Computed values

trigonal InGaAlP₃ [No. 156], (101̄0) plane strained biaxially by +2% by HSE06@PBE → theoretical energy band gap 1.75 eV